First-principles data

compound; symmetry; functional; volume per atom [Å^3/atom]
trigonal InGaP2; P3m1; DFT (PBEsol); 23